CrGa₃Ti₄ (I4/mmm, #139), (100)-oriented surface, t_film = 8.5 Å by r2SCAN -> surface energy 1.88 J/m²
Ge₄NiPd₂ (R-3m, #166), (11-20)-oriented surface, t_film = 9.6 Å by PET-OMat-S (machine-learned potential) -> surface energy 0.80 J/m²
Cd₃LiO₄Rb (Cm, #8), (010)-oriented surface, t_film = 3.7 Å by MACE-MPA-0+D3(BJ) (machine-learned potential) -> surface energy 0.70 J/m²
AgLaZn₂ (Fm-3m, #225), (110)-oriented surface, t_film = 7.2 Å by HSE06 (remark: doubtful: it includes the strain energy of another functional's geometry) -> surface energy 0.87 J/m²
Ag₆Ca₂Zn (P-3m1, #164), (0001)-oriented surface, t_film = 12.1 Å by HSE12s (remark: doubtful: it includes the strain energy of another functional's geometry) -> surface energy 0.58 J/m²
D0a Cu₃Ti, (100)-oriented surface, t_film = 4.3 Å by PET-OMAD-S (machine-learned potential) -> surface energy 1.79 J/m²
D03 AlV₃, (110)-oriented surface, t_film = 6.4 Å by MS-PBEl (remark: doubtful: it includes the strain energy of another functional's geometry) -> surface energy 2.46 J/m²
ClF₂GeRb (P2₁/m, #11), (010)-oriented surface, t_film = 9.0 Å by optB88-vdW (remark: doubtful: it includes the strain energy of another functional's geometry) -> surface energy 0.27 J/m²